crystal & space group & system & method & remark & result \\
\hline
HfCp2Cl2 adsorbed on α-cristobalite SiO2(101) with 4.9 single silanols per nm² & - & coverage 0.61 per nm², intact & r2SCAN+rVV10 & - & shortest H-bond distance r(H···Cl), surface O-H donor 2.20 Å; largest-magnitude change in Hf-C bond length on adsorption (signed) -0.042 Å; largest-magnitude change in Hf-Cl bond length on adsorption (signed) 0.041 Å; maximum adsorption-induced C–C bond length change 0.018 Å \\
wurtzite GaN with Sc on 33.3% of the cation sites, with the dopants filling whole columns along c & - & stress-free, Ga32Sc16N48 cell, uniform polarization reversal through the layered hexagonal structure & LDA & the same calculation in r2SCAN+rVV10 missed its lab check; real films switch at far lower fields & intrinsic coercive field for forward switching, from the steepest slope of the energy path 21.3 MV/cm; homogeneous-switching coercive field from the path's steepest slope, backward 21.4 MV/cm \\
4H-SiC & P63mc & F on C's site next to P on C's site, 4H polytype, charge 0, on the C site with 4 Si at 1.89 Å, atom: P with 4 Si at 2.15 to 2.27 Å, part of the defect & r2SCAN & - & QTAIM atomic charge of P in the ground state -1.96 e \\
Cl-for-Ru substitution at the CSL interface of RuAl(110) and 3C-SiC(111) (Si-terminated) & - & on the most strongly compressed Ru site, 1.64 nm²/solute, 13:20 matched surface cells, rotated 16.1°, SiC strained by 0.8%/-1.3% & r2SCAN & not checked against measurements; an idealized interface, with no sites tried inside the SiC; the host has moments that may be an artifact & segregation energy relative to a substitutional site in bulk RuAl (negative = favorable segregation) 0.15 eV \\